Computed values

| compound | space group | case | theory | remark | result |
|---|---|---|---|---|---|
| alpha-quartz SiO2 | P3221 | B substituting for Si, 16.7% B | DFT (PBEsol) | - | net magnetic moment of the simulation cell (spin only) 1 Bohr magnetons; maximum site-projected spin moment 0.223 Bohr magnetons |
| ZnGa2O4 spinel | - | point defect N_O, 12.5% N | r2SCAN meta-GGA | - | net magnetic moment of the simulation cell (spin only) 1 Bohr magnetons; maximum site-projected spin moment 0.455 Bohr magnetons |
| rhombohedral Li2O | R-3m | point defect Cd_Li, under +1.6% of biaxial strain in the (111) plane, 1 in 16 | PBEsol+D3(BJ) | doubtful: the moment doesn't fit the electron count, so bands are partly filled on this k-mesh | net magnetic moment of the simulation cell (spin only) 0.531 Bohr magnetons; maximum site-projected spin moment 0.064 Bohr magnetons |
| orthorhombic TaVO5 | Pnma | point defect H_i^×, 28-atom cell | DFT (PBEsol) | - | net magnetic moment of the simulation cell (spin only) 1 Bohr magnetons; maximum site-projected spin moment 0.360 Bohr magnetons |
| InGaSe2 | - | Pb substituting for In in a sheet, 1 in 9 | r2SCAN meta-GGA | doubtful | net magnetic moment of the simulation cell (spin only) 1 Bohr magnetons |
| zinc-blende InAs | F-43m | neutral In vacancy, 32-atom cell | DFT (PBE) | doubtful: the moment doesn't fit the electron count, so bands are partly filled on this k-mesh | net magnetic moment of the simulation cell (spin only) 1.692 Bohr magnetons; maximum site-projected spin moment 0.101 Bohr magnetons |
| monoclinic ordered Cd0.2Mg0.8S | Cm | point defect V_Mg^× (site 2 of 4), 30-atom cell | AM05 | - | net magnetic moment of the simulation cell (spin only) 1.949 Bohr magnetons; maximum site-projected spin moment 0.432 Bohr magnetons |
| rhombohedral ScCrO3 | R3c | point defect Sc_Cr^×, 40-atom cell | DFT-LDA | - | net magnetic moment of the simulation cell (spin only) 21 Bohr magnetons; maximum site-projected spin moment 2.961 Bohr magnetons |